Calculated properties

Crystal  Space group  Case  Functional  Remark  Result
alpha-quartz silicon dioxide  P3<sub>2</sub>21  tin–potassium defect pair (Sn<sub>Si</sub>–K<sub>i</sub>), charge +1, atom: O with 1 Si at 1.62 Å, 1 Sn at 1.94 Å and 1 K at 2.85 Å, 1.9 Å from the defect  r2SCAN meta-GGA  -  O Bader charge q (ground state) -1.45 e; change in O Bader charge relative to the perfect crystal 0.17 e
alpha-Al2O3  R-3c  Hf on Al's site next to a vacancy of O, charge +1, atom: O with 3 Al at 1.86 to 1.99 Å and 1 Hf at 1.99 Å, 2.0 Å from the defect  r2SCAN meta-GGA  the vacancy's electrons may be shared out unevenly  O Bader charge q (ground state) -1.54 e; change in O Bader charge relative to the perfect crystal 0.13 e
hydroxylated h-La<sub>2</sub>O<sub>3</sub>(0001) with 10.0 OH nm⁻²  -  surface O atom (bonded to H and 2 La, and to Hf of the adsorbate; donating an H bond to O; 0.1 Å above the adsorbate-free surface's top heavy atom) beside the adsorbed product of the step O-H* + Hf(NEtMe)4 → O-Hf(NEtMe)3* + HNEtMe, surface coverage 0.83 nm⁻²  r2SCAN on r2SCAN+rVV10 geometries  one of several forms of this termination; the surface is metastable, as it has a lower form; the product may have lower forms; a little less sure, as it converged slowly  q<sub>Bader</sub>(O) with the core hole (hole charge included) -0.88 e
a-Si<sub>3</sub>N<sub>4</sub> surface at coverages of 4.3 nm⁻² for NH<sub>2</sub> and 4.3 nm⁻² for NH  -  O atom (in a molecule with no bond to the surface; bonded to H and C; donating an H bond to N) of intact adsorbed iPrOH, surface coverage 0.86 nm⁻²  r2SCAN on r2SCAN+rVV10 geometries  one small patch, and a learned potential made the glass; the surface is metastable, as it has a lower form  ground-state q<sub>Bader</sub>(O) -1.23 e; q<sub>Bader</sub>(O) with the core hole (hole charge included) -0.77 e; Bader electrons gained by the adsorbate upon core-hole creation (overestimates the charge transfer) 0.13